formula	symmetry	system	method	density of states within about 0.4 eV of the Fermi energy [states/eV per atom]
Ru₄VSc₃	No. 123	-	HSE06	0.343
NiAs-type ScTe	P63/mmc	B substituting for Te, 12.5% B	PBEsol	0.593
Ni₂CoV₃Si₃	No. 156	-	r2SCAN	0.790
PdYGe₂	No. 12	-	LDA	0.351